DFT results

Ge$_{7}$Se$_{12}$F$_{4}$ (P$\bar{4}$) was studied in HSE06+D3, where its formation energy equals -0.75 eV per atom.
Within r²SCAN, Y$_{4}$Rh$_{2}$N (Fd$\bar{3}$m) is found to have a formation energy of -0.99 eV per atom.
TlHo2(AsO4)3 (Fddd) was studied in r2SCAN+rVV10, where its formation energy equals -2.19 eV per atom.
LiInSe$_{2}$ (I4$_{1}$/amd) was studied in r²SCAN, where its formation energy equals -0.95 eV per atom.
Within r²SCAN, Ca$_{3}$Zn$_{3}$Al$_{10}$Te$_{20}$ (P1) is found to have a formation energy of -0.75 eV per atom.
Within r2SCAN+U, Zn$_{2}$WO$_{4}$ (C2/c) is found to have a formation energy of -1.71 eV per atom.
Ca2AgN (R-3m) was studied in r²SCAN, where its formation energy equals -0.66 eV per atom.
Within r²SCAN, MgNi$_{4}$As$_{2}$ (P4$_{2}$/mnm) is found to have a formation energy of -0.32 eV per atom.